Ga$_{4}$InP$_{3}$As$_{2}$ (space group Cm, No. 8), neutral In on the Ga site (site 2 of 4), 30-site supercell, all Δμ = 0 relative to the elemental phases
functional: DFT-PBEsol
remark: doubtful: it includes the strain energy of another functional's geometry
formation enthalpy: 0.20 eV

Ni3S2 (space group R32), (10-11) surface, 12.2 Å film
functional: DFT-PBE
average nearest-neighbour interatomic distance: 2.230 Å
slab thickness between the outermost nuclei: 10.23 Å
minimum interatomic distance: 2.199 Å

TaLuO$_{4}$ (space group P2/c, No. 13), (001) surface, film 10.5 angstroms in thickness
functional: DFT-PBE
electron affinity: 3.05 eV

Bi$_{2}$Te$_{2}$Se (space group R-3m, No. 166), isolated sheet, 2 ML
functional: PBE+D4
directional harmonic mean hole mass ⟨1/m$_{h}$*⟩⁻¹: 0.284 m0

GaAl$_{2}$Li$_{3}$O$_{6}$ (space group C2/m, No. 12), neutral Ga on the Al site, 48-site supercell, all Δμ = 0 relative to the elemental phases
functional: optB86b-vdW
remark: doubtful: it includes the strain energy of another functional's geometry
formation enthalpy: 3.27 eV

PtMnSb, thin (110)-oriented layer, thickness ≈ 11 Å, Cu substituted for the outermost Mn
functional: DFT-PBE
average nearest-neighbour interatomic distance: 2.613 Å
thickness excluding van der Waals radii: 9.123 Å
d$_{NN}$ between a substituted site and the rest of the film: 2.591 Å

ReHfS$_{2}$Te$_{2}$ (space group Imm2, No. 44), (110) surface, film 15.8 angstroms in thickness
functional: DFT-PBE
theoretical energy gap: 0.00 eV

Sb4STe5 (space group P-1)
functional: PBE+D3(BJ)
theoretical energy gap: 0.00 eV

ordered In$_{0.2}$Ga$_{0.8}$As (space group I-4, No. 82)
functional: PET-MAD-S 1.6+D3(BJ) (machine-learned potential)
formation energy: -0.42 eV/atom

Ni2InSb (space group Pmn21), (100) surface, 5.8 Å film
functional: DFT-r2SCAN
D(E) averaged from about 0.2 eV below to about 0.2 eV above E$_{F}$: 0.597 states/eV per atom

In3Se2S (space group Cm), sheet, 1 layer
functional: PBE+D3(BJ)
E$_{vac}$ − E$_{VBM}$: 6.09 eV

sylvanite (AgAuTe$_{4}$), neutral Te self-interstitial, 24-site supercell, all Δμ = 0 relative to the elemental phases
functional: DFT-r2SCAN
formation enthalpy: 1.77 eV

ordered SnS$_{1.5}$Se$_{0.5}$ (space group P3m1, No. 156), As on the S site (site 3 of 3), 1/12 substitution
functional: PBEsol+D3(BJ)
theoretical E$_{gap}$ (HOMO-LUMO): 0.000 eV

half-Heusler FeTiSb, Zr on the Ti site, 1/8 substitution
functional: DFT-PBEsol
D(E) averaged from about 0.4 eV below to about 0.4 eV above E$_{F}$: 0.950 states/eV per atom
spin polarisation in the vicinity of the Fermi level: -59.62 %
net spin magnetisation per cell: 7.448 Bohr magnetons
largest on-site spin moment: 1.161 Bohr magnetons

InScRb$_{2}$F$_{6}$ (space group Fm-3m, No. 225)
functional: SevenNet-0 (machine-learned potential)
formation energy: -3.04 eV/atom

AgKSb$_{2}$S$_{4}$ (space group C2, No. 5)
functional: DFT-PBEsol
electron band mass: 0.32 m0